Computed values

| Formula | System | Method | Remark | Result |
|---|---|---|---|---|
| 4H-carborundum | P-N pair (P(C)–N(i)), 4H polytype, charge 0, C1 symmetry, local vibrational mode: the 2nd highest of 2 found about its light atoms | r2SCAN | may lie within the host's longitudinal optical band | ν_harm(¹⁵N) − ν_harm(¹⁴N) for isotopic substitution of the defect N -6.2 cm^-1; harmonic wavenumber shift on replacing ¹²C with ¹³C at a neighboring site 1.43 Å from the defect N atom -11.3 cm^-1 |
| elemental silicon-I | C-Co pair (C(Si)–Co(i)), charge 0, C2v symmetry, local vibrational mode: the 3rd highest of 3 found about its light atoms | r2SCAN | further local modes may be missing | harmonic isotope shift ν(¹³C) − ν(¹²C) for substitution of the defect C atom -18.4 cm^-1 |
| hexagonal gallium mononitride | B-Zn pair (BGa–ZnGa), charge -1, C1 symmetry, local vibrational mode: the 4th highest of 8, mostly of atoms other than the defect's B, in a phonon gap | r2SCAN | its lab check passed, but had no case like this | change in harmonic wavenumber when the defect's boron-11 atom is replaced by boron-10 0.5 cm^-1 |
| β-trisilicon tetranitride | C-O pair (CSi–ON), charge -2, C1 symmetry, local vibrational mode: the 2nd highest of 2 found about its light atoms, in a phonon gap | r2SCAN | its lab check passed, but had no case like this; may lie within the host's longitudinal optical band | harmonic isotope shift ν(¹³C) − ν(¹²C) for substitution of the defect C atom -7.6 cm^-1 |